At the PET-MAD, on structures that it relaxed and DFT didn't level, a (110) slab of Heusler Rh2MnSn (remark: on (110), next to Mn and Rh) shows an energy of H2's fragments side by side by a learned potential, which relaxed the structures of -1.45 eV.